| Formula | Case | Theory | Remark | Result |
|---|---|---|---|---|
| the reaction MoOCl3* → MoOCl2* + Cl* on Mo(110) precovered with 10.7 O per nm² | 1.12 nm² cell | rev-vdW-DF2 | the layer has a lower arrangement that the search missed; the layer rearranges into a higher form than its reference, and a lower one may exist | dTS(Mo-Cl), breaking bond 3.62 Å; imaginary frequency of the transition state (magnitude, rigid slab) 50 cm^-1; net Bader charge of the adsorbate at the transition state -1.02 e; ZPE correction to the forward barrier -0.01 eV |
| Zn2SnO4 (P4122) with 6.25% Zr substitution for Zn (1.5×10²¹ cm⁻³) | neutral dopant in a periodic supercell, site coordinated by 6 O, undoped r2SCAN lattice parameters, site symmetry 2, without SOC | LAK on r2SCAN geometries | not checked against measurements; another form is close in energy, and other methods may prefer it | ε̄ − EV of the second-lowest Zr d level in the conduction band 4.85 eV; lower edge of the second-lowest Zr d resonance in the conduction band relative to the valence band maximum 4.50 eV; upper edge of the second-lowest zirconium d level in the conduction band above the valence-band maximum 5.25 eV; filling of the second-lowest Zr d level in the conduction band 0.0 %; on-site Zr contribution to the second-lowest Zr d state in the conduction band 59 % |